Calculated properties

Compound	Theory	Remark	Migration barrier of the pair of substitutional Al and a vacancy on Mo sites [eV]
Al diffusing through the bulk of bcc Mo	RPBE	the same calculation in r2SCAN missed its lab check	1.31